Calculated properties

formula	case	functional	remark	binding energy E_b of the aluminum 2p3/2 level with respect to the vacuum level of the surface without adsorbates (calibrated to one measured line) [eV]
bare α-Al2O3 (0001) substrate	surface Al atom (bonded to 3 O, and to Cl of the adsorbate; 0.5 Å above the adsorbate-free surface's top heavy atom; one of 2 alike) beside the adsorbed product of the step HfCl3* → HfCl2* + Cl* (earlier: HfCl4 dissociates at its bond to Cl), surface concentration Γ = 0.73 nm⁻²	PBEsol ΔSCF on r2SCAN+rVV10 geometries	its lab check passed, but had no case like this; its calibration, in a metal, may not carry over; the product may have lower forms	77.87